We ran optB88-vdW on aluminum-site cadmium (site 2 of 3) in Al$_{3}$GaInP$_{5}$ in P1 (1 out of 12) (remark: doubtful: it includes the strain energy of another functional's geometry) and found that its substitutional energy is 2.11 eV.
We ran rev-vdW-DF2 on a neutral Ca vacancy (site 1 of 2) in Ca$_{3}$Mg$_{4}$La in P4/mmm (32-atom supercell, referenced to the pure elements) (remark: doubtful: it includes the strain energy of another functional's geometry) and found that its formation enthalpy is 1.42 eV.
We ran HSE06+D3(BJ) on a Si dopant on an In site (site 2 of 2) in diindium pentatelluride(I) in Cc (25% Si doping) and found that its computed HOMO-LUMO gap is 0.000 eV.
We ran DFT-HSE06 on the Y$_{2}$BiTe(11-20) surface in R-3m (thickness t = 6.6 Å) and found that its electron work function is 3.33 eV.
When a Cd dopant on a Ga site in YPdGa$_{2}$ in Cmcm (on 1 of 16 sublattice sites) is calculated with DFT-HSE06, the substitutional energy is 0.88 eV.
When the neutral N self-interstitial in Mn$_{6}$CN$_{2}$ in P-31m (supercell size: 27 atoms) is calculated with DFT-r2SCAN, the density of states within about 0.4 eV of the Fermi energy is 0.463 states/eV per atom, the spin polarisation of the electronic states near the Fermi level is -3.67 %, the total spin moment m$_{s}$ of the cell is 43.7 μ_B and the largest atomic spin magnetic moment is 2.491 μ_B.
We ran DFT-HSE06 on Ge substituting for Si in BaSiP2O8 in C2/m (1 in 4) and found that its substitutional energy is 3.26 eV.
We ran DFT-PBEsol on the InAu$_{2}$Sb(100) surface in Pmmn (thickness t = 6.5 Å) and found that its average nearest-neighbor distance is 2.759 Å, its film thickness (nucleus to nucleus) is 4.605 Å and its minimum distance between any two atoms is 2.718 Å.
When a neutral Ni vacancy (7-fold site) in Hf2CoNi2Si4 in P3m1 (36-atom cell) is calculated with DFT-r2SCAN, the density of states within about 0.4 eV of the Fermi energy is 0.493 states/eV per atom.
When the Ni$_{3}$Sn$_{2}$Sb(110) surface in Cmcm (thickness t = 5.9 Å) is calculated with BEEF-vdW, the electron work function is 4.59 eV.
When the Si$_{2}$GeSn(010) surface in Fmm2 (14.5 Å slab, dangling bonds saturated with H) is calculated with DFT-PBEsol, the computed min. direct gap is 0.420 eV.
When the Ti$_{6}$C$_{2}$N(100) surface in P4$_{2}$/mnm (thickness t = 9.9 Å) is calculated with DFT-HSE06, the computed E$_{gap}$ is 0.00 eV.
We ran DFT-PBEsol on CaScPt$_{2}$Al in I-4m2 and found that its density of states within about 0.4 eV of the Fermi energy is 0.560 states/eV per atom.
When Pb$_{8}$Se$_{3}$Te$_{2}$S$_{3}$ in P2/m is calculated with vdW-DF3-opt1 (remark: doubtful: it includes the strain energy of another functional's geometry), the formation energy is -0.51 eV per atom.
We ran DFT-PBEsol on a (0001) film of V (about 11 Å thick, with Mn for the outermost V) and found that its electron work function is 4.49 eV.
When the YFe$_{4}$Ge$_{2}$(100) surface in P4$_{2}$/mnm (thickness t = 3.6 Å) is calculated with DFT-r2SCAN, the density of states within about 0.2 eV of the Fermi energy is 0.833 states/eV per atom, the spin polarisation of the electronic states near the Fermi level is -31.77 % and the largest atomic spin magnetic moment is 2.796 μ_B.
In experiments on VB2 (P6/mmm), the work function is 3.95 eV (thermionic emission). We ran DFT-r2SCAN on the (10-11) surface of AlB2-type VB2 in P6/mmm (15.6 Å film) and found that its electron work function is 4.69 eV.
When a neutral Ag vacancy in Cs$_{2}$AgAs in Cmcm (32-atom supercell, referenced to the pure elements) is calculated with DFT-PBEsol, the formation enthalpy is 1.30 eV.
When CaMgY$_{2}$ in P4/mmm is calculated with MACE-MPA-0 (machine-learned potential), the mean atomic volume is 32.3 Å³ per atom.
We ran DFT-HSE06 on the RbAuSeS$_{2}$(100) surface in C2/c (thickness t = 9.1 Å) and found that its average nearest-neighbor distance is 2.479 Å and its minimum distance between any two atoms is 2.212 Å.
When the Ba$_{2}$MgAu$_{6}$Si(11-20) surface in R-3m (thickness t = 10.1 Å) is calculated with DFT-PBEsol, the electron work function is 4.04 eV.
We ran DFT-HSE06 on the Hg$_{2}$Zn$_{3}$Te$_{5}$(010) surface in Cm (thickness t = 8.8 Å) and found that its computed min. direct gap is 1.955 eV.
When TaW3Se6Te2 in Pmm2 is calculated with rVV10, the density of states within about 0.4 eV of the Fermi energy is 0.290 states/eV per atom, the isotropic shear modulus μ (Hill approximation) is 29.10 GPa, the Young's modulus (Voigt–Reuss–Hill average) is 72.46 GPa and the ν$_{VRH}$ is 0.245.
When a neutral Cu interstitial in BeP2 in P21/c (24-atom cell) is calculated with DFT-HSE06, the computed width of the largest electronic gap close to E$_{F}$ is 1.504 eV and the computed HOMO-LUMO gap is 0.000 eV.
We ran DFT-PBEsol on N substituting for O (site 3 of 4) in SnGe3O8 in P2/m (1 in 32) and found that its total spin moment m$_{s}$ of the cell is 1 μ_B and its largest atomic spin magnetic moment is 0.660 μ_B.
When a (100)-cut slab of Ba$_{2}$Au$_{5}$Ga (roughly 10 angstroms thick, using the ordered phase's crystallographic axes) is calculated with DFT-PBEsol, the electron work function is 3.85 eV.
When the AgBi$_{2}$Se$_{3}$Cl(010) surface in P2$_{1}$/m (thickness t = 6.1 Å) is calculated with HISS, the computed E$_{gap}$ is 2.10 eV.
When Ga$_{5}$AlN$_{4}$As$_{2}$ in Cm is calculated with SOGGA11, the computed HOMO-LUMO gap is 0.000 eV.
We ran HISS on Sn substituting for Al (10-fold site) in LaAl in Cmcm (1 in 16) and found that its density of states within about 0.4 eV of the Fermi energy is 0.492 states/eV per atom.
We ran r2SCAN+rVV10 on the IrNiSi(100) surface in P4/nmm (thickness t = 12.2 Å) and found that its density of states within about 0.2 eV of the Fermi energy is 0.765 states/eV per atom.
We ran MACE-MPA-0 (machine-learned potential) on wolframite-type gallium orthotantalate and found that its mean atomic volume is 11.0 Å³ per atom.
We ran r2SCAN+SOC on TiRuGe in Pnma and found that its density of states within about 0.4 eV of the Fermi energy is 0.458 states/eV per atom.